HSE12s run on Au6GeBi2 (space group P-3), Mg substituting for Bi, 1 in 6 finished: density of states N(E) averaged over approximately EF ± 0.4 eV = 0.285 states/eV per atom
mTASK run on Hf3SSe2Te3, sheet finished: electron affinity χ = 4.2 eV
r2SCAN+D3(BJ) run on hexagonal ordered VCl₁.₅Br₁.₅ (space group P6̄2m), Cd-for-vanadium substitution (Cd_V), 1/6 substitution finished: a = 6.334 angstrom, length of lattice vector c = 6.149 angstrom, average nearest-neighbor distance at the 6-coordinate dopant site = 2.683 angstrom, ΔV_atom/V_atom = 3.687 %
DFT (PBEsol) run on monoclinic InGa₃Al₃N₇ (indium gallium aluminum nitride) (space group Cm) finished: volume per atom = 11 Å^3/atom